With a mean-field microkinetic model on rev-vdW-DF2 (worse than guessing on published processes), we obtain for W growth on W(110) by thermal ALD, half-cycle A: WOF4, half-cycle B: CH3CH2OH (doses: 10 Pa for 2 s then 100 Pa for 10 s, with 5 s purges) (remark: this model missed its lab check; saturation is unsure, as dense layers rebuild the surface; no growth of W, with solid WC favoured; that may be false, as this functional puts deposition too far uphill) a net GPC (W, 400 °C) of 0.00 atoms/nm².